Simulation summary

* α-strontium carbodiimide: r²SCAN+rVV10 ε_STH − ε_VBM 1.21 eV, E_ST (hole) 0.39 eV